First-principles data

| crystal | space group | case | method | result |
|---|---|---|---|---|
| Fe₆Co₆PtNi | No. 99 | Ru_Co defect (site 4 of 6), 8.33% Ru | GGA-PBE | a-axis length 2.844 Å; lattice parameter c 20.63 Å; average distance from the impurity site to the 13 nearest atoms 2.704 Å; relative variation of the volume per atom 1.045 % |
| Pt₂SSe₃ | No. 156 | neutral Se_S defect, 24-atom cell | PBE+D3(BJ) | mean radial shift ⟨Δr⟩ of the defect's first neighbours (negative if inward) 0.037 Å; maximum host-atom displacement Δr_max 0.085 Å |
| tolbachite (copper(II) chloride) | - | sheet, 2 layers | MACE-MPA-0+D3(BJ) (machine-learned potential) | energy of cleavage 0.19 J/m² |
| BaAlSi | P-6m2 | (11-20) surface, 8.6 Å film | r²SCAN | density of electronic states g(E) within roughly 0.2 eV on either side of the Fermi level 0.555 states/eV per atom |